First-principles data

A (010)-oriented surface of orthorhombic lithium thiogallate (film thickness 3.9 Å) was studied in optB88-vdW (remark: doubtful: it includes the strain energy of another functional's geometry), where its surface energy equals 0.59 J/m2.
A (010)-oriented surface of Li3AlGa2S3Se3 (Cm, No. 8) (film thickness 16.5 Å) was studied in r²SCAN, where its surface energy equals 0.32 J/m2.
A (100)-oriented surface of Ga2AlSbAs2 (I-4m2, No. 119) (film thickness 6.2 Å) was studied in GGA-PBEsol, where its surface energy equals 0.70 J/m2.
Within GGA-PBE, a (111)-oriented surface of L12 Ni3Fe (Pm-3m, No. 221) (film thickness 6.1 Å) is found to have a surface energy of 2.00 J/m2.